Be2Ru [P63/mmc] by HSE06 -> volume 9.3 Å3/atom
trigonal Ba$_3$OS$_2$ [No. 164] by SevenNet-0 (machine-learned potential) -> E$_f$ -2.21 eV per atom
monoclinic MoSSe [No. 11] by rVV10 -> E$_f$ -0.68 eV per atom
SrPbCl4 [R-3m], 1 + 1 superlattice by PBEsol -> effective mass of electrons 0.73 m_0
tetragonal AgAl$_3$Sc$_4$ [No. 139] by LDA -> N(E) within ~0.2 eV of E$_F$ 0.692 states/eV per atom
Au2AgIn2Sn [P-4m2], -1.5% biaxial strain in the (001) plane by rMS-RPBEl -> volume 22.9 Å3/atom
rhombohedral BaF$_6$Si [No. 166], +1% [0001] uniaxial strain by HSE06 -> calculated E$_{gap}$ 9.99 eV
monoclinic AsCl$_3$Zn$_3$ [No. 6] by PBEsol (remark: doubtful) -> static dielectric constant ε$_0$ 8.8
Sc2InN [C2/m] by PBEsol -> N(E) within ~0.4 eV of E$_F$ 0.539 states/eV per atom
monoclinic Cl$_3$GaRb [No. 12] by r²SCAN -> lattice parameter along the a axis 12.19 Å, unit-cell parameter b 7.076 Å, length of lattice vector c 8.139 Å, crystal density 2.684 g/cm3, average distance from each atom to its closest neighbor 2.473 Å, conventional-cell β 112.7 degrees
tetragonal AsMg$_2$Na$_2$P [No. 99] by PBEsol -> volume 21.9 Å3/atom
tetragonal BeMgO$_4$Zn$_2$ [No. 121] by SevenNet-l3i5 (machine-learned potential) -> frequency of the lowest Γ-point optical mode (negative values denote imaginary frequencies) 162.7 cm-1
orthorhombic GePb$_2$Si [No. 24] by vdW-DF-C09 (remark: doubtful: it includes the strain energy of another functional's geometry) -> E$_f$ 0.35 eV per atom
hexagonal CK [No. 189] by DD-PBE0 -> calculated minimum direct band gap 6.881 eV
Ga5PAs4 [Imm2] by PBEsol -> longitudinal wave velocity of the polycrystalline aggregate 5.093 km s⁻¹, isotropic aggregate V$_S$ 2.973 km s⁻¹, Debye temperature derived from elastic moduli 349.8 K
rhombohedral CdPb$_3$SeTe$_3$ [No. 160] by r2SCAN+rVV10 -> volume 31.1 Å3/atom